Computed values

formula	space group	method	net magnetization [μB per atom]
LaF3	P-3c1	r2SCAN+rVV10	0.00